Compound; Space group; Functional; Remark; Mean electron effective mass [m_e]
Rh4S3OCl4; P3m1, No. 156; LDA; -; 1.21
GaPS2Se2; P1, No. 1; r2SCAN; -; 0.91
RbMg4As3; P4/mmm; TASK; -; 0.40
ordered Mg0.5Cd0.25Zn0.25Se0.75S0.25; Cm, No. 8; vdW-DF-C09; -; 0.15
K2RbIrH6; Fm-3m; r2SCAN+D3(BJ)-ATM; -; 0.48
Na2Ca2SbBi; P4mm, No. 99; SCAN; -; 0.45
LaYO2Te; I4mm, No. 107; r2SCAN; -; 4.31
SrSnS2; Pmc21, No. 26; HSE06; -; 0.15
CsKLi2ZrS4; P2; r2SCAN+SOC; doubtful; 1.45
CdZn3Se2Te2; Pm; LDA; -; 0.05
perovskite magnesium metagermanate; Pnma, No. 62; PBEsol; -; 0.38
ordered Mg0.4Hg0.2Zn0.4Se; R3m, No. 160; PBEsol; -; 0.08
Rb2HOCl; P21/m, No. 11; HSE06; -; 0.44
Ba4RhAsBr2; P2/m, No. 10; WC; -; 0.40
Sr2ZnO2I2; C2/m, No. 12; PBEsol; -; 0.31
Lu3ScS4F4; I4mm, No. 107; PBEsol; -; 0.41